Relaxed structures from a DFT study of Ge on Al's site next to Zr on Al's site in AlN (P63mc)

They can include metastable forms and reference structures, such as a clean host or a free molecule. Learned potentials proposed many of the starting structures, and made any amorphous part.

A periodic cell (Al148GeN150Zr, charge +2), relaxed in HSE06:
300
Lattice="15.5237 0 0 -7.7618 13.4439 0 0 0 14.9044" pbc="T T T"
Al -0.025 1.797 0
Al 3.009 1.8 0.009
Al 9.396 1.799 0.004
Al 12.436 1.794 -0.001
Al 4.621 4.555 0.004
Al 7.806 4.556 0.003
Al 3.094 7.187 -0.001
Al -4.666 9.812 0.009
Al -1.553 9.819 0.005
Al 1.561 9.842 0.001
Ge -3.146 12.48 0.009
Al 0.054 12.501 0.012
Al -6.25 12.552 0.005
N 0 1.792 1.896
N 3.104 1.787 1.893
N 9.313 1.791 1.894
N 12.42 1.793 1.895
N -1.552 4.482 1.893
N 1.555 4.479 1.892
N 4.658 4.482 1.894
N 7.761 4.484 1.893
N 10.865 4.481 1.893
N -3.104 7.171 1.893
N -0.001 7.171 1.892
N 3.102 7.171 1.896
N 6.209 7.17 1.894
N 9.316 7.173 1.895
N -4.656 9.859 1.896
N -1.555 9.863 1.893
N 1.549 9.859 1.897
N 4.655 9.859 1.894
N 7.763 9.859 1.894
N -6.206 12.547 1.894
N -3.11 12.543 1.879
N -0.006 12.548 1.894
N 3.101 12.548 1.893
N 6.209 12.548 1.892
N 6.208 1.792 1.958
Al 1.537 0.895 2.497
Al 4.626 0.905 2.536
Al 7.796 0.882 2.528
Al 10.877 0.894 2.491
Al 13.969 0.895 2.486
Al -0.003 3.587 2.484
Al 3.1 3.593 2.493
Al 6.211 3.629 2.527
Al 9.319 3.589 2.492
Al 12.421 3.586 2.484
Al -1.552 6.272 2.483
Al 1.551 6.275 2.483
Al 4.654 6.287 2.49
Al 7.763 6.286 2.49
Al 10.868 6.274 2.485
Al -3.105 8.954 2.492
Al 0.004 8.956 2.487
Al 3.106 8.963 2.486
Al 6.207 8.965 2.483
Al 9.307 8.959 2.49
Al -4.691 11.629 2.51
Al -1.53 11.631 2.509
Al 1.564 11.643 2.493
Al 7.752 11.648 2.486
Al 4.658 11.65 2.483
N 1.554 0.896 4.386
N 4.653 0.887 4.401
N 7.763 0.894 4.403
N 10.864 0.897 4.383
N 13.971 0.896 4.38
N 0.001 3.585 4.378
N 3.108 3.581 4.386
N 6.208 3.588 4.402
N 9.31 3.583 4.386
N 12.418 3.585 4.378
N -1.553 6.274 4.378
N 1.551 6.273 4.378
N 4.656 6.272 4.383
N 7.761 6.273 4.383
N 10.866 6.274 4.379
N -3.105 8.964 4.382
N -0.003 8.965 4.38
N 3.103 8.964 4.38
N 6.209 8.963 4.378
N 9.315 8.965 4.382
N -4.652 11.655 4.387
N -1.559 11.657 4.388
N 1.547 11.653 4.384
N 4.655 11.652 4.377
N 7.764 11.653 4.379
Al -0.005 1.795 4.97
Al 3.096 1.795 4.99
Al 6.211 1.794 4.989
Al 9.321 1.795 4.986
Al 12.42 1.794 4.968
Al -1.553 4.482 4.966
Al 1.548 4.483 4.969
Al 4.652 4.487 4.986
Al 7.766 4.487 4.985
Al 10.869 4.483 4.968
Al -3.104 7.167 4.969
Al -0.001 7.168 4.968
Al 3.101 7.172 4.968
Al 6.208 7.173 4.97
Al 9.316 7.17 4.97
Al -4.658 9.853 4.976
Al -1.553 9.852 4.976
Al 1.552 9.856 4.97
Al 4.656 9.86 4.967
Al 7.759 9.859 4.969
Al -6.216 12.548 4.978
Al -3.108 12.542 5.003
Al 0.003 12.544 4.991
Al 3.106 12.547 4.971
Al 6.207 12.548 4.968
N -0.001 1.793 6.865
N 3.106 1.791 6.882
N 6.207 1.792 6.885
N 9.311 1.791 6.88
N 12.418 1.793 6.863
N -1.553 4.482 6.862
N 1.551 4.481 6.864
N 4.657 4.481 6.88
N 7.76 4.481 6.879
N 10.867 4.482 6.863
N -3.105 7.17 6.864
N -0.001 7.17 6.863
N 3.103 7.17 6.863
N 6.209 7.171 6.864
N 9.315 7.17 6.864
N -4.657 9.859 6.868
N -1.554 9.859 6.868
N 1.55 9.859 6.865
N 4.656 9.86 6.862
N 7.761 9.859 6.864
N -6.21 12.547 6.869
N -3.106 12.549 6.891
N -0.003 12.549 6.883
N 3.104 12.547 6.865
N 6.209 12.548 6.863
Al 13.969 0.896 7.448
Al -0.003 3.587 7.45
Al 12.42 3.586 7.449
Al -1.553 6.273 7.449
Al 1.551 6.275 7.449
Al 10.867 6.274 7.449
Al 3.105 8.963 7.447
Al 6.207 8.965 7.449
Al 9.31 8.962 7.449
Al 4.657 11.65 7.449
Al 1.545 0.895 7.454
Al 4.657 0.9 7.474
Al 7.762 0.898 7.469
Al 10.871 0.894 7.451
Al 3.099 3.59 7.455
Al 6.209 3.587 7.467
Al 9.319 3.589 7.453
Al 4.656 6.281 7.45
Al 7.761 6.28 7.45
Al -3.106 8.959 7.452
Al 0.001 8.959 7.451
Al -4.666 11.646 7.458
Al -1.551 11.644 7.461
Al 1.558 11.648 7.452
Al 7.756 11.65 7.451
N 10.87 0.894 9.347
N 13.97 0.895 9.345
N -0.001 3.586 9.347
N 3.099 3.588 9.35
N 9.319 3.588 9.348
N 12.419 3.586 9.346
N -1.553 6.274 9.347
N 1.551 6.274 9.347
N 4.656 6.28 9.346
N 7.761 6.28 9.346
N 10.867 6.274 9.347
N 0 8.961 9.349
N 3.105 8.964 9.344
N 6.208 8.964 9.346
N 9.311 8.963 9.346
N 1.556 11.649 9.349
N 4.657 11.651 9.347
N 7.759 11.651 9.349
N 1.546 0.894 9.35
N 4.659 0.9 9.387
N 7.757 0.899 9.382
N 6.209 3.583 9.379
N -3.106 8.961 9.35
N -4.664 11.647 9.355
N -1.552 11.645 9.357
Al -0.008 1.795 9.928
Al 3.085 1.801 9.922
Al 9.331 1.8 9.922
Al 12.422 1.794 9.928
Al -1.553 4.482 9.931
Al 1.544 4.486 9.932
Al 4.644 4.495 9.921
Al 7.775 4.494 9.921
Al 10.873 4.485 9.932
Al -3.104 7.166 9.931
Al -0.001 7.167 9.931
Al 3.101 7.174 9.928
Al 6.208 7.175 9.929
Al 9.316 7.172 9.928
Al -4.661 9.849 9.926
Al -1.552 9.846 9.93
Al 1.554 9.854 9.928
Al 4.656 9.859 9.929
Al 7.758 9.858 9.929
Al -6.22 12.546 9.928
Al -3.109 12.532 9.913
Al 0.006 12.534 9.922
Al 3.109 12.546 9.93
Al 6.206 12.548 9.93
Al 6.211 1.797 9.958
N -0.007 1.795 11.827
N 3.083 1.799 11.824
N 9.333 1.801 11.821
N 12.423 1.796 11.826
N -1.552 4.482 11.83
N 1.549 4.483 11.834
N 4.64 4.498 11.819
N 7.779 4.498 11.818
N 10.871 4.484 11.832
N -3.104 7.169 11.831
N -0.002 7.169 11.831
N 3.098 7.175 11.826
N 6.209 7.173 11.829
N 9.32 7.174 11.826
N -4.659 9.851 11.83
N -1.553 9.853 11.836
N 1.551 9.853 11.827
N 4.655 9.859 11.829
N 7.761 9.859 11.829
N -6.213 12.546 11.835
N -3.111 12.525 11.82
N 0.001 12.528 11.826
N 3.104 12.547 11.831
N 6.208 12.548 11.83
N 6.205 1.795 11.934
Al 4.601 0.866 12.328
Al 1.528 0.896 12.407
Al 7.818 0.87 12.356
Al 10.885 0.895 12.409
Al 13.968 0.896 12.412
Al -0.005 3.586 12.413
Al 3.097 3.594 12.405
Al 9.324 3.593 12.407
Al 12.423 3.586 12.414
Al 6.211 3.659 12.352
Al -1.552 6.272 12.413
Al 1.55 6.277 12.413
Al 4.649 6.295 12.408
Al 7.768 6.294 12.408
Al 10.868 6.275 12.413
Al -3.107 8.953 12.41
Al 0.005 8.956 12.41
Al 3.105 8.963 12.412
Al 6.206 8.967 12.413
Al 9.308 8.96 12.409
Al -4.673 11.633 12.372
Al -1.553 11.639 12.372
Al 1.566 11.636 12.407
Al 4.659 11.649 12.413
Al 7.752 11.647 12.41
N 4.509 0.783 14.268
N 7.892 0.825 14.271
N 1.516 0.887 14.31
N 10.899 0.889 14.31
N 13.971 0.892 14.311
N 0.002 3.584 14.314
N 3.12 3.573 14.315
N 9.308 3.584 14.315
N 12.42 3.585 14.314
N 6.214 3.753 14.263
N -1.551 6.274 14.313
N 1.554 6.274 14.314
N 4.645 6.31 14.309
N 7.773 6.314 14.308
N 10.866 6.277 14.314
N -3.107 8.962 14.315
N -0.002 8.967 14.313
N 3.104 8.966 14.311
N 6.208 8.971 14.312
N 9.312 8.971 14.31
N -4.666 11.627 14.312
N 1.564 11.626 14.309
N 4.66 11.648 14.312
N 7.761 11.646 14.311
N -1.577 11.666 14.316
Zr 6.217 1.815 14.807
Al -1.552 4.483 14.9
Al 1.545 4.487 14.9
Al 10.877 4.487 14.901
Al -3.102 7.16 14.901
Al -0.001 7.165 14.9
Al 6.208 7.188 14.9
Al 9.324 7.185 14.903
Al 4.656 9.859 14.9
Al 7.755 9.857 14.902
Al 3.118 12.541 14.9
Al 6.204 12.546 14.899

A periodic cell (Al148GeN150Zr), relaxed in HSE06:
300
Lattice="15.5237 0 0 -7.7618 13.4439 0 0 0 14.9044" pbc="T T T"
Al -0.01 1.787 0.008
Al 3.098 1.793 0.001
Al 9.314 1.776 0.01
Al 12.411 1.778 0.009
Al -1.561 4.469 -0.001
Al 1.549 4.475 0.001
Al 4.655 4.48 0
Al 7.762 4.478 -0.001
Al 10.864 4.475 0.005
Al -3.11 7.164 0
Al 6.207 7.172 -0.001
Al 9.312 7.169 0.004
Al -4.665 9.858 0
Al 4.642 9.868 0.01
Al 7.755 9.86 0.005
Al -6.224 12.547 -0.001
Ge 2.986 12.48 0.029
Al 6.193 12.548 0.009
N 1.58 9.724 1.821
N -0.103 12.639 1.822
N -0.004 1.79 1.907
N 3.101 1.796 1.898
N 6.196 1.821 1.892
N 9.339 1.785 1.918
N 12.437 1.827 1.903
N -1.544 4.487 1.895
N 1.553 4.476 1.898
N 4.656 4.481 1.897
N 7.763 4.484 1.897
N 10.87 4.486 1.905
N -0.004 7.149 1.889
N 3.122 7.145 1.892
N -3.101 7.173 1.898
N 6.212 7.17 1.897
N 9.317 7.172 1.901
N -4.653 9.861 1.898
N -1.539 9.867 1.885
N 4.663 9.884 1.918
N 7.768 9.86 1.905
N 6.248 12.546 1.903
N -6.2 12.552 1.895
N -3.125 12.555 1.889
Zr 1.669 11.719 2.354
Al 1.551 0.898 2.487
Al 4.652 0.904 2.48
Al 13.966 0.893 2.509
Al 7.741 0.955 2.493
Al 0.001 3.583 2.487
Al 3.105 3.586 2.485
Al 6.206 3.601 2.488
Al 9.315 3.599 2.496
Al 12.436 3.611 2.496
Al -1.553 6.27 2.485
Al 1.557 6.266 2.48
Al 4.669 6.263 2.488
Al 7.766 6.277 2.486
Al 10.869 6.279 2.49
Al -0.008 8.927 2.475
Al 3.145 8.915 2.493
Al -3.1 8.965 2.48
Al 6.222 8.956 2.496
Al 9.32 8.962 2.49
Al -4.66 11.653 2.485
Al -1.587 11.663 2.475
Al 7.792 11.653 2.496
Al 10.927 1.036 2.668
Al 4.809 11.633 2.669
N 3.356 12.693 2.801
N 1.559 0.899 4.386
N 4.659 0.902 4.378
N 7.765 0.91 4.388
N 13.975 0.899 4.409
N 0.006 3.59 4.386
N 3.108 3.587 4.383
N 6.21 3.593 4.386
N 9.303 3.619 4.39
N 12.442 3.622 4.392
N -1.545 6.285 4.381
N 1.558 6.273 4.378
N 4.664 6.271 4.386
N 7.768 6.278 4.382
N 10.873 6.282 4.386
N 6.233 8.936 4.39
N -3.095 8.968 4.377
N 0.009 8.957 4.37
N 3.118 8.959 4.389
N 9.324 8.964 4.386
N -4.644 11.653 4.381
N -1.553 11.662 4.37
N 7.805 11.653 4.392
N 1.51 11.627 4.48
N 10.873 1.078 4.556
N 4.817 11.566 4.556
Al 3.184 12.594 4.792
Al 0.01 1.798 4.977
Al 3.108 1.797 4.971
Al 6.205 1.801 4.974
Al 9.289 1.849 5.033
Al 12.459 1.851 5.043
Al -1.537 4.5 4.979
Al 1.557 4.482 4.971
Al 4.657 4.482 4.975
Al 7.758 4.497 4.978
Al 10.872 4.489 4.977
Al -3.098 7.176 4.968
Al 0.007 7.17 4.968
Al 3.11 7.162 4.974
Al 6.221 7.159 4.978
Al 9.319 7.173 4.973
Al 1.557 9.841 5.001
Al 4.693 9.81 5.033
Al -4.649 9.862 4.968
Al -1.542 9.865 4.959
Al 7.771 9.86 4.977
Al -6.185 12.552 4.979
Al -3.102 12.554 4.968
Al -0.013 12.561 5.001
Al 6.281 12.553 5.043
N 3.125 12.559 6.814
N 0.015 1.801 6.875
N 3.107 1.796 6.868
N 6.202 1.801 6.868
N 9.289 1.817 6.914
N 12.456 1.82 6.922
N -1.543 4.492 6.876
N 1.556 4.482 6.868
N 4.658 4.482 6.871
N 7.76 4.49 6.875
N 10.87 4.487 6.875
N -3.101 7.173 6.866
N 0.004 7.17 6.864
N 3.108 7.16 6.868
N 6.215 7.164 6.875
N 9.317 7.172 6.871
N 1.559 9.841 6.886
N 4.665 9.825 6.914
N -4.653 9.861 6.866
N -1.548 9.861 6.856
N 7.768 9.86 6.875
N -6.196 12.551 6.876
N -3.103 12.551 6.864
N -0.013 12.563 6.886
N 6.251 12.566 6.922
Al 10.874 0.897 7.407
Al -3.102 8.965 7.448
Al 1.578 11.666 7.397
Al 4.661 11.657 7.407
Al 1.559 0.899 7.46
Al 4.656 0.899 7.453
Al 7.75 0.908 7.467
Al 13.993 0.909 7.486
Al 0.005 3.59 7.46
Al 3.106 3.586 7.456
Al 6.21 3.59 7.458
Al 9.313 3.603 7.473
Al 12.427 3.605 7.477
Al -1.549 6.279 7.456
Al 1.554 6.271 7.453
Al 4.662 6.272 7.458
Al 7.766 6.276 7.464
Al 10.87 6.279 7.457
Al 3.109 8.946 7.467
Al -0.002 8.96 7.451
Al 6.224 8.953 7.474
Al 9.32 8.963 7.457
Al 7.783 11.649 7.477
Al -4.651 11.652 7.456
Al -1.555 11.651 7.451
N 4.653 0.898 9.35
N 10.866 0.901 9.327
N 1.551 6.27 9.35
N -3.109 8.96 9.346
N -0.012 8.953 9.342
N -1.567 11.646 9.342
N 1.547 11.648 9.32
N 4.66 11.649 9.327
N 1.553 0.897 9.358
N 7.75 0.906 9.354
N 13.98 0.902 9.373
N 0 3.586 9.358
N 3.104 3.585 9.353
N 6.209 3.589 9.355
N 9.314 3.599 9.364
N 12.418 3.597 9.368
N -1.555 6.273 9.352
N 4.66 6.272 9.355
N 7.763 6.275 9.361
N 10.866 6.277 9.355
N 3.107 8.948 9.354
N 6.221 8.956 9.364
N 9.316 8.961 9.355
N -4.66 11.65 9.353
N 7.771 11.645 9.368
Al 3.102 1.793 9.94
Al 6.201 1.797 9.937
Al 9.316 1.795 9.913
Al 12.416 1.793 9.923
Al -1.552 4.482 9.945
Al 1.552 4.479 9.94
Al 4.656 4.481 9.939
Al 7.76 4.484 9.946
Al 10.866 4.488 9.948
Al -3.106 7.17 9.937
Al -0.002 7.164 9.932
Al 3.104 7.161 9.937
Al 6.211 7.168 9.946
Al 9.315 7.171 9.943
Al 1.549 9.849 9.895
Al -4.658 9.858 9.937
Al -1.559 9.855 9.925
Al 4.66 9.859 9.913
Al 7.767 9.855 9.948
Al -6.209 12.548 9.945
Al -3.112 12.549 9.932
Al -0.01 12.55 9.895
Al 3.104 12.548 9.886
Al 6.208 12.545 9.923
Al 0.003 1.794 9.95
N -0.004 1.79 11.845
N 3.098 1.792 11.838
N 6.197 1.798 11.832
N 9.311 1.793 11.814
N 12.412 1.786 11.825
N -1.557 4.474 11.841
N 1.549 4.476 11.838
N 4.653 4.479 11.836
N 7.76 4.48 11.844
N 10.862 4.48 11.844
N -3.11 7.166 11.835
N -0.007 7.154 11.827
N 3.103 7.157 11.832
N 6.208 7.169 11.844
N 9.313 7.169 11.841
N 1.544 9.826 11.787
N -4.663 9.857 11.835
N -1.564 9.853 11.82
N 4.655 9.856 11.814
N 7.759 9.856 11.844
N -6.219 12.548 11.841
N 3.085 12.536 11.787
N 6.2 12.545 11.825
N -3.122 12.55 11.827
N -0.033 12.557 11.787
Al 1.514 11.629 12.301
Al 1.547 0.895 12.426
Al 4.65 0.896 12.417
Al 7.756 0.903 12.385
Al 10.858 0.88 12.372
Al 13.962 0.891 12.416
Al -0.004 3.581 12.426
Al 3.102 3.584 12.422
Al 6.205 3.587 12.421
Al 9.313 3.577 12.421
Al 12.412 3.575 12.419
Al -1.56 6.265 12.419
Al 1.549 6.268 12.417
Al 4.656 6.269 12.421
Al 7.761 6.273 12.426
Al 10.863 6.271 12.426
Al -0.014 8.948 12.389
Al -3.113 8.958 12.417
Al 3.107 8.955 12.385
Al 6.202 8.966 12.421
Al 9.31 8.961 12.426
Al -4.669 11.649 12.419
Al -1.572 11.647 12.389
Al 4.639 11.652 12.372
Al 7.749 11.651 12.419
N 1.419 11.574 14.159
N 1.545 0.896 14.323
N 4.651 0.897 14.317
N 7.757 0.909 14.288
N 10.857 0.866 14.274
N 13.959 0.89 14.321
N -0.005 3.579 14.323
N 3.103 3.584 14.319
N 6.207 3.589 14.316
N 9.315 3.569 14.325
N 12.408 3.568 14.319
N -1.565 6.259 14.315
N 1.55 6.268 14.317
N 4.659 6.27 14.316
N 7.761 6.274 14.323
N 10.861 6.268 14.324
N -0.032 8.928 14.287
N -3.116 8.956 14.316
N 3.113 8.952 14.288
N 6.196 8.972 14.325
N 9.306 8.961 14.324
N -4.677 11.648 14.315
N -1.598 11.641 14.287
N 4.625 11.659 14.274
N 7.741 11.651 14.319
Al 1.531 9.794 14.813
Al -0.067 12.562 14.813
Al 6.202 1.799 14.896
Al -0.013 7.147 14.896
Al 3.107 7.161 14.896
Al -1.564 9.853 14.884
Al -3.131 12.548 14.896

A periodic cell (Al148GeN150Zr, charge -1, net moment 1 μB), relaxed in HSE06:
300
Lattice="15.5237 0 0 -7.7618 13.4439 0 0 0 14.9044" pbc="T T T"
Al 3.107 1.793 0.005
Al 6.216 1.789 0.01
Al 9.319 1.783 0.002
Al 12.406 1.753 0.019
Al -1.555 4.474 0.002
Al 1.552 4.482 0.004
Al 4.658 4.479 0.005
Al 7.768 4.474 0.001
Al 10.869 4.471 0.006
Al -3.102 7.169 0.007
Al 0.005 7.177 0.002
Al 6.221 7.155 -0.001
Al 9.318 7.165 0.002
Al -4.651 9.858 0.002
Al -1.542 9.862 0.006
Al 1.58 9.89 0.019
Al -6.19 12.545 -0.001
Al -3.095 12.547 0.001
Al 0.01 12.549 0.002
Ge 3.205 12.49 0.053
N 4.657 9.669 1.824
N 6.374 12.643 1.824
N 0.018 1.826 1.895
N 3.11 1.796 1.901
N 6.216 1.789 1.909
N 9.297 1.833 1.897
N 12.403 1.792 1.927
N -1.551 4.486 1.899
N 1.553 4.481 1.9
N 4.657 4.475 1.901
N 7.755 4.486 1.897
N 10.865 4.486 1.908
N 3.085 7.138 1.895
N 6.223 7.139 1.894
N -3.106 7.171 1.904
N -0.003 7.167 1.899
N 9.316 7.17 1.901
N -4.656 9.858 1.901
N -1.557 9.858 1.908
N 1.545 9.873 1.927
N 7.761 9.86 1.89
N -0.044 12.543 1.897
N -6.176 12.551 1.894
N -3.112 12.551 1.897
Zr 4.472 11.759 2.202
Al 1.555 0.9 2.48
Al 4.66 0.897 2.487
Al 7.777 0.888 2.505
Al 13.998 0.933 2.494
Al 0.004 3.599 2.491
Al 3.104 3.586 2.487
Al 6.21 3.583 2.487
Al 9.299 3.609 2.496
Al 12.423 3.597 2.499
Al -1.555 6.276 2.488
Al 1.543 6.264 2.491
Al 4.656 6.27 2.48
Al 7.766 6.268 2.489
Al 10.866 6.277 2.492
Al 3.086 8.921 2.494
Al 6.22 8.928 2.484
Al -3.108 8.961 2.492
Al -0.008 8.953 2.499
Al 9.312 8.964 2.483
Al -4.65 11.651 2.489
Al -1.581 11.652 2.495
Al 7.797 11.66 2.484
Al 10.812 1.036 2.664
Al 1.404 11.629 2.664
N 2.814 12.716 2.819
N 1.552 0.901 4.381
N 4.651 0.899 4.387
N 7.759 0.898 4.408
N 13.973 0.915 4.392
N 0.001 3.594 4.39
N 3.102 3.587 4.385
N 6.204 3.59 4.387
N 9.29 3.624 4.393
N 12.433 3.625 4.394
N -1.558 6.277 4.385
N 1.546 6.269 4.39
N 4.653 6.272 4.381
N 7.756 6.283 4.386
N 10.862 6.282 4.389
N -0.027 8.931 4.394
N -3.114 8.963 4.389
N 3.089 8.952 4.392
N 6.208 8.954 4.381
N 9.309 8.966 4.381
N -4.668 11.652 4.386
N -1.598 11.653 4.393
N 7.769 11.658 4.381
N 4.686 11.635 4.473
N 10.864 1.089 4.559
N 1.384 11.557 4.559
Al 3.041 12.584 4.765
Al 0.004 1.798 4.973
Al 3.101 1.796 4.971
Al 6.202 1.797 4.975
Al 9.278 1.849 5.04
Al 12.448 1.847 5.03
Al -1.546 4.497 4.98
Al 1.553 4.481 4.977
Al 4.653 4.483 4.971
Al 7.747 4.501 4.98
Al 10.862 4.487 4.977
Al -3.109 7.173 4.974
Al -0.01 7.157 4.98
Al 3.102 7.164 4.973
Al 6.203 7.173 4.97
Al 9.309 7.176 4.97
Al 1.52 9.806 5.03
Al -4.665 9.861 4.97
Al -1.56 9.86 4.977
Al 4.65 9.867 4.972
Al 7.751 9.865 4.961
Al 6.199 12.55 4.972
Al -6.215 12.552 4.97
Al -3.129 12.551 4.98
Al -0.067 12.551 5.04
N 3.079 12.563 6.813
N 0.01 1.802 6.87
N 3.102 1.796 6.869
N 6.193 1.802 6.874
N 9.275 1.822 6.921
N 12.446 1.819 6.914
N -1.549 4.491 6.878
N 1.552 4.482 6.874
N 4.653 4.482 6.869
N 7.752 4.492 6.877
N 10.863 4.488 6.877
N -3.107 7.172 6.874
N -0.007 7.163 6.878
N 3.101 7.157 6.87
N 6.206 7.168 6.867
N 9.311 7.173 6.869
N 1.543 9.822 6.914
N 4.65 9.839 6.876
N -4.661 9.86 6.869
N -1.56 9.859 6.877
N 7.76 9.86 6.861
N -6.209 12.552 6.867
N -3.119 12.551 6.877
N -0.045 12.567 6.921
N 6.224 12.564 6.876
Al 10.86 0.896 7.399
Al 6.206 8.964 7.444
Al 1.55 11.658 7.399
Al 4.631 11.667 7.375
Al 7.759 11.654 7.444
Al 1.553 0.899 7.454
Al 4.65 0.899 7.46
Al 7.739 0.91 7.481
Al 13.983 0.903 7.46
Al -0.001 3.589 7.459
Al 3.103 3.586 7.457
Al 6.203 3.59 7.46
Al 9.306 3.605 7.476
Al 12.42 3.602 7.472
Al -1.556 6.276 7.467
Al 1.549 6.273 7.459
Al 4.655 6.272 7.454
Al 7.757 6.281 7.457
Al 10.863 6.278 7.458
Al 3.105 8.949 7.46
Al -3.11 8.964 7.458
Al -0.013 8.953 7.472
Al 9.31 8.966 7.45
Al -1.574 11.649 7.476
Al -4.665 11.652 7.457
N 10.864 0.903 9.323
N 13.982 0.905 9.35
N 3.103 8.949 9.35
N 6.219 8.955 9.339
N 9.318 8.96 9.348
N 4.661 11.649 9.306
N 7.773 11.647 9.339
N 1.546 11.65 9.323
N 1.556 0.899 9.35
N 4.654 0.898 9.358
N 7.748 0.904 9.367
N -0.001 3.59 9.357
N 3.104 3.586 9.355
N 6.207 3.587 9.358
N 9.314 3.6 9.366
N 12.418 3.601 9.363
N -1.554 6.275 9.364
N 1.548 6.272 9.357
N 4.657 6.27 9.35
N 7.763 6.274 9.354
N 10.867 6.278 9.357
N -3.108 8.961 9.357
N -0.014 8.956 9.363
N -1.566 11.645 9.366
N -4.657 11.65 9.354
Al 0.004 1.795 9.937
Al 3.104 1.793 9.942
Al 6.204 1.796 9.949
Al 9.315 1.794 9.916
Al 12.416 1.794 9.908
Al -1.553 4.483 9.949
Al 1.552 4.482 9.941
Al 4.656 4.482 9.942
Al 7.759 4.484 9.945
Al 10.867 4.487 9.949
Al -3.107 7.171 9.946
Al -0.002 7.17 9.949
Al 3.105 7.165 9.937
Al 6.21 7.168 9.932
Al 9.314 7.171 9.939
Al -4.658 9.859 9.939
Al -1.557 9.856 9.949
Al 1.55 9.861 9.908
Al 4.659 9.856 9.893
Al 7.765 9.857 9.924
Al -6.208 12.549 9.932
Al -3.108 12.549 9.945
Al -0.001 12.547 9.916
Al 3.107 12.547 9.88
Al 6.213 12.548 9.893
N 0.01 1.798 11.83
N 3.108 1.793 11.839
N 6.208 1.794 11.844
N 9.312 1.791 11.813
N 12.42 1.794 11.806
N -1.553 4.481 11.846
N 1.554 4.481 11.837
N 4.658 4.479 11.839
N 7.763 4.477 11.841
N 10.87 4.481 11.845
N -3.104 7.17 11.843
N 0.001 7.171 11.846
N 3.105 7.159 11.83
N 6.214 7.157 11.826
N 9.318 7.167 11.837
N 4.664 9.833 11.786
N -4.653 9.857 11.837
N -1.55 9.857 11.845
N 1.552 9.857 11.806
N 7.771 9.854 11.818
N -3.1 12.549 11.841
N 3.124 12.537 11.782
N -6.196 12.551 11.826
N 0 12.551 11.813
N 6.236 12.556 11.786
Al 4.691 11.632 12.331
Al 1.555 0.895 12.421
Al 4.659 0.897 12.428
Al 7.767 0.893 12.412
Al 10.868 0.884 12.366
Al 13.971 0.901 12.388
Al 0.002 3.585 12.424
Al 3.105 3.585 12.425
Al 6.21 3.583 12.428
Al 9.318 3.576 12.419
Al 12.418 3.572 12.427
Al -1.552 6.274 12.429
Al 1.553 6.272 12.424
Al 4.659 6.273 12.421
Al 7.766 6.269 12.421
Al 10.869 6.271 12.429
Al -3.101 8.963 12.429
Al 0.011 8.97 12.427
Al 3.101 8.961 12.388
Al 6.218 8.954 12.395
Al 9.318 8.961 12.42
Al 7.774 11.649 12.395
Al -4.651 11.651 12.421
Al -1.542 11.653 12.419
Al 1.564 11.656 12.366
N 10.854 0.888 14.249
N 4.801 11.569 14.189
N 1.553 11.666 14.249
N 1.556 0.897 14.319
N 4.661 0.897 14.325
N 7.765 0.895 14.317
N 13.974 0.916 14.283
N 0.002 3.589 14.318
N 3.105 3.585 14.322
N 6.211 3.582 14.325
N 9.319 3.576 14.316
N 12.416 3.563 14.33
N -1.551 6.273 14.325
N 1.55 6.27 14.318
N 4.659 6.271 14.319
N 7.773 6.262 14.316
N 10.872 6.268 14.326
N 6.24 8.928 14.285
N -3.096 8.961 14.326
N 0.018 8.976 14.33
N 3.089 8.951 14.283
N 9.325 8.956 14.318
N -4.641 11.648 14.316
N 7.807 11.642 14.285
N -1.542 11.652 14.316
Al 4.667 9.79 14.845
Al 6.274 12.574 14.845
Al 0.001 1.798 14.902
Al 3.101 7.167 14.902
Al 7.767 9.856 14.89
